Calculations on gaseous PbOCl2 (name: dichlorooxolead) with binary-encounter-Bethe (BEB) theory on Hartree-Fock orbitals with an ωB97M-V threshold (remark: not checked against measurements; too low, as an outer core shell is left out) yield an electron-impact ionization rate coefficient (Maxwellian electrons, kT = 2 eV) of 1.8e-16 m³/s, an electron-impact ionization rate coefficient (Maxwellian electrons, kT = 3 eV) of 1.7e-15 m³/s, an electron-impact ionization rate coefficient (Maxwellian electrons, kT = 5 eV) of 1.3e-14 m³/s and an electron-impact ionization rate coefficient (Maxwellian electrons, kT = 10 eV) of 7.2e-14 m³/s.

With binary-encounter-Bethe (BEB) theory on Hartree-Fock orbitals with an ωB97M-V threshold, we obtain for gaseous Co(SiH3)(CO)3 (name: tricarbonyl(silyl)cobalt) (remark: not checked against measurements; its ionization threshold is unsure; Hartree-Fock's electronic state may differ from DFT's) an electron-impact ionization rate coefficient (Maxwellian electrons, kT = 2 eV) of 4.8e-16 m³/s, an electron-impact ionization rate coefficient (Maxwellian electrons, kT = 3 eV) of 2.8e-15 m³/s, an electron-impact ionization rate coefficient (Maxwellian electrons, kT = 5 eV) of 1.6e-14 m³/s and an electron-impact ionization rate coefficient (Maxwellian electrons, kT = 10 eV) of 8.2e-14 m³/s.